NbAu₈Al₂ (C2/m) by r2SCAN → Bader volume averaged over Nb sites 14.6 Å^3, Bader volume averaged over Au sites 19.9 Å^3, Bader volume averaged over Al sites 7.3 Å^3
Sr₂Pd₅Si₄ (Cmce) by r2SCAN → CIE 1976 lightness 74, CIELAB red-green coordinate a* -1, b* value 10, colour coordinate C* (CIELAB) 10
CsTl₂TaO₄ (Imm2) by r2SCAN → principal EFG component Vzz at the Cs site 6.68 ×10²¹ V/m², asymmetry parameter of the electric field gradient at Cs 0.27, absolute value of the nuclear quadrupole coupling constant of cesium 0.554 MHz, maximum cesium nuclear quadrupole resonance (NQR) frequency 0.118 MHz, principal EFG component Vzz at the Tl site -15.8 ×10²¹ V/m², asymmetry parameter of the electric field gradient at Tl 0.87
Ba₆TeSe₅ (C2/m) by r2SCAN+rVV10 → Bader volume averaged over Ba sites 28.8 Å^3, Bader volume averaged over Te sites 52.6 Å^3, Bader volume averaged over Se sites 44.3 Å^3
Tl₃Ba₂UTe₆ (C2/m) by r2SCAN+rVV10 → magnetic moment per atom 0.0 μB per atom
Ba₄Sb₂SiSe₁₁ (Cmc2₁) by r2SCAN+rVV10 shifted to the HSE06 gap → refractive index along the a axis at 589 nm 3.34, refractive index along the b axis at 589 nm 3.75, refractive index nc at 589 nm 3.15
Tl₃Pb₂UTe₆ (C2/m) by r2SCAN+rVV10 → valence-band separation Ev1 − Ev2 within the VBM spin channel 0.02 eV
Hf₂CuAl₃ (Cm) by r2SCAN → imaginary dielectric function ε2 (interband only) at 3 eV 15, imaginary dielectric function ε2 (interband only) at 5 eV 12
Mn₂FeGeN (P4/mmm) by r2SCAN → plasma energy 3.76 eV, root mean square (RMS) electron velocity on the Fermi surface 4.46 ×10⁵ m/s, bulk resistivity × electron mean free path 16.7 ×10⁻¹⁶ Ω m², minimum plasma frequency 3.72 eV, maximum Drude plasma frequency 3.78 eV, ρλ along the most favorable axis 16.5 ×10⁻¹⁶ Ω m²
Nb2V3Ir (P63/mmc) by r2SCAN → V–V nearest-neighbor distance 2.43 Å, closest V–Ir contact distance 2.57 Å, closest Nb–V contact distance 2.93 Å
CeAgTeSe (R3̄m) by r2SCAN+rVV10 → in-plane (ab) electron effective mass 20 m₀, electron effective mass along the c axis 23 m₀
Hf₃Pd₂Ga₄ (C2/m) by r2SCAN → average Hf Bader charge 1.39 e, average Pd Bader charge -1.25 e, average Ga Bader charge -0.42 e